{"formula": "V_O in a-InGaZnO4", "case": "168-atom sample no. 5, Fermi level at the conduction band minimum, against ½O2", "xc": "r²SCAN", "remark": "a learned potential made the glass; not checked against measurements; corrected for the glass's own relaxation", "formation energy at the most stable site (charge +2) [eV]": 2.11}
{"formula": "methylated amorphous SiO2 (a model of SiOCH), with 2.8 Si-CH3 and 1.4 OH per nm²", "case": "bis(cyclopentadienyl)ruthenium adsorbed on a full inhibitor layer of acetic acid (bound by AcOH + OH* → C2H3O2* + H2O; 0.7 per nm²), 1.45 nm² cell", "xc": "r²SCAN+rVV10", "remark": "one patch of a glass that a learned potential made; the slab may have a lower form", "shortest distance from the molecule's H to the surface's O [Å]": 2.51, "height of the precursor's Ru above the undisturbed layer's top heavy atom [Å]": 1.0, "net Bader charge of the adsorbed molecule [e]": 0.01}